Simulation summary

Sb on Ti's site in amorphous TiSi, mean over sites | RPBE on r2SCAN geometries (remark: not checked against measurements; a learned potential made the glass; some hops differ from the host atom's; sites were chosen for an easy hop of the host's atom) | attractive interaction energy with a neighbouring Ti vacancy (negative if repulsive): -0.06 eV
substitutional K on the Ti site in amorphous Ti42C17N41, site-averaged | PBEsol on r2SCAN geometries (remark: not checked against measurements; a learned potential made the glass; some hops differ from the host atom's; only 1 site gave a value; sites were chosen for an easy hop of the host's atom) | attractive interaction energy with a neighbouring Ti vacancy (negative if repulsive): 0.79 eV
Au_Ti substitutional defect in amorphous Ti₄₇N₃₃O₂₀, averaged over the different sites | RPBE on r2SCAN geometries (remark: not checked against measurements; a learned potential made the glass; some hops differ from the host atom's; some hops don't start from their lowest state; only 2 sites gave a value; sites were chosen for an easy hop of the host's atom) | attractive interaction energy with a neighbouring Ti vacancy (negative if repulsive): 0.29 eV | excess activation energy of vacancy-mediated hopping over Ti's own (hop barrier difference less vacancy binding): -0.21 eV
Ge_Ti substitutional defect in amorphous Ti₄₇N₃₃O₂₀, averaged over the different sites | RPBE on r2SCAN geometries (remark: not checked against measurements; a learned potential made the glass; some hops don't start from their lowest state; sites were chosen for an easy hop of the host's atom) | attractive interaction energy with a neighbouring Ti vacancy (negative if repulsive): 0.17 eV | migration barrier into a neighboring Ti vacancy: 0.59 eV | excess activation energy of vacancy-mediated hopping over Ti's own (hop barrier difference less vacancy binding): -0.56 eV
Au_Ti substitutional defect in amorphous Ru₅₀Ti₅₀, averaged over the different sites | DFT-r2SCAN (remark: not checked against measurements; a learned potential made the glass; only 1 site gave a value; sites were chosen for an easy hop of the host's atom) | attractive interaction energy with a neighbouring Ti vacancy (negative if repulsive): 0.23 eV | migration barrier into a neighboring Ti vacancy: 0.94 eV